Computed values

- Ga2Al2S2Te3Se in P1, triclinic: DFT (PBEsol) hole eff. mass (directional harmonic avg.) 0.437 m0, Hill shear modulus 17.94 GPa, VRH Young's modulus 44.06 GPa, highest Γ-point phonon frequency of the simulation cell 460.0 1/cm, energy relative to the composition-weighted average of GaAlSSe2 and GaAlSTe2 in their Cc forms 8.998 meV atom⁻¹, ν (Hill average) 0.228
- Ca3Ga4Al2(010) surface in C2/m, monoclinic, 4.4-Å-thick slab: HSEsol DOS within ~0.2 eV of EF 0.548 states/eV per atom
- CsCl-type PdAl, Mo on the Pd site (MoPd), on 1 of 16 sublattice sites: DFT (LDA) DOS within ~0.4 eV of EF 0.360 states/eV per atom
- Ni2Cu in I41/amd, (001) surface, 10.5 Å film: vdW-DF2 (remark: doubtful) spin polarisation in the vicinity of the Fermi level -69.76 %
- MgPd14In in P4/mmm, tetragonal, neutral In-on-Pd antisite (InPd) (site 4 of 5), supercell of 32 atoms: hybrid DFT (HSE06) DOS within ~0.4 eV of EF 0.686 states/eV per atom
- In2AlGa2P4As in Cm, monoclinic: hybrid DFT (HSE06) calculated Eg 1.9 eV
- BaSI in C2/m, monoclinic: PET-OMat-S (machine-learned potential) (remark: without LO-TO splitting) maximum zone-center phonon frequency (no LO-TO splitting) 476 1/cm
- YMoN3(010) surface in Pmc21, orthorhombic, 11.8-Å-thick slab: DFT (PBEsol) ionization potential 5.1 eV
- Be2Zn5Hg3Te10 in Pm, monoclinic: DFT (r2SCAN) average distance d_avg from Zn to the 4 nearest atoms 2.641 angstrom, average distance d_avg from Hg to the 4 nearest atoms 2.802 angstrom
- CaMgYZn in F-43m, Al substituting for Zn, 1 in 8: DFT (r2SCAN) substitutional energy -0.3 eV
- K2NaSbO4 in I-4, tetragonal, neutral Sb vacancy defect (VSb), supercell of 32 atoms: hybrid DFT (HSE06) (remark: doubtful) calculated max. energy gap near EF 1.707 eV
- Mn2Pd3Au6 in C2/m, monoclinic: DFT (r2SCAN) calculated Eg 0.0 eV
- Zr5Sb3Se in P63/mcm, neutral Se interstitial, 36-atom cell, from the pure elements: PET-OMAD-S (machine-learned potential) E_form 3.3 eV
- FeCoPt(100) surface in I4mm, tetragonal, 6.7-Å-thick slab: DFT (r2SCAN) vacuum work function 4.4 eV
- GaB4P5 in R3m: hybrid DFT (HSE06) DOS within ~0.4 eV of EF 0.039 states/eV per atom
- Li6TaNb4VCo6Al6 in P1, triclinic: DFT (r2SCAN) (remark: doubtful: the gap is so narrow that the bands may be inverted) me* 1.86 m0
- O3-NaCoO2 in R-3m: DFT (PBEsol) atomic volume 9 Å³ per atom
- TaNb2MoAs8 in Pm, monoclinic: revTPSS DOS within ~0.4 eV of EF 0.341 states/eV per atom
- Sc3Zn7Ga2 in C2/m, (100) surface, 12.7 Å film: HSEsol calculated Eg 0.0 eV
- Mn3P in I-4, (110) surface, 12.4 Å film: SevenNet-0 (machine-learned potential) specific surface energy 1.7 J m⁻²
- Sc3MnC3 in Cmcm, orthorhombic: hybrid DFT (HSE06) DOS within ~0.4 eV of EF 0.396 states/eV per atom
- In3Ga4P7 in R3m, rhombohedral, neutral Ga-on-P antisite (GaP) (site 7 of 7), 42-atom supercell, referenced to the pure elements: r2SCAN+D3(BJ) (remark: doubtful: it includes the strain energy of another functional's geometry) E_form 2.5 eV
- Ba3Mn2WO9 in P-3m1, trigonal, neutral O vacancy defect (VO) (next to 1 Mn and 1 W), supercell of 30 atoms: hybrid DFT (HSE06) (remark: doubtful: the moment doesn't fit the electron count, so bands are partly filled on this k-mesh) calculated max. energy gap near EF 0.228 eV, calculated energy gap between occupied and unoccupied states 0.000 eV, total magnetic moment per cell 17.5 Bohr magnetons, highest spin moment of any atom 4.188 Bohr magnetons
- Ag2Te3Mo3O16 in C2, monoclinic, neutral O vacancy defect (VO) (site 6 of 8), 24-atom supercell, referenced to the pure elements: DFT (PBEsol) E_form 2.9 eV